Calculated properties

At the r²SCAN+rVV10 level, CrVF₅ (C2/c, No. 15) shows a volume of 12.7 Å³/atom.

According to r2SCAN, LuCo₂Be₃ (P6/mmm, No. 191) has a largest atomic moment of 1.01 μB, a magnetisation of 0.00 T, a size of the spin polarisation at Fermi level of 0.0 % and a lead of parallel spins over the best other order of -17 meV per magnetic atom.

According to r2SCAN, K4Mn3O4(OH)2 (C2) has a volume of 15.6 Å³/atom.

According to r2SCAN, Lu₂ReB₆ (Pmma, No. 51) has a formation energy of -0.70 eV/atom.

According to r2SCAN, CsAg (Pm3̄m, No. 221) has a net magnetic moment of 0.00 μB/atom.

According to PBE, Ba₂Lu₂O₄Te (Cmmm, No. 65) has a net magnetic moment of 0.00 μB/atom.

According to PBE, La₅Pb₃N (I4/mcm, No. 140) has a net magnetic moment of 0.00 μB/atom.

According to r2SCAN, CrTh2ReN6 (Fm-3m) has a formation energy of -1.06 eV/atom.